According to r2SCAN meta-GGA, BaSrAu (Pbca) has an avg. Bader charge (Ba) of 1.00 e, an avg. Bader charge (Sr) of 1.09 e and an avg. Bader charge (Au) of -2.09 e.
At the r2SCAN meta-GGA level, tetragonal Ti$_{4}$VBi$_{2}$ (I4/mcm) shows an avg. Bader charge (Ti) of 0.97 e, an avg. Bader charge (V) of -1.44 e and an avg. Bader charge (Bi) of -1.21 e.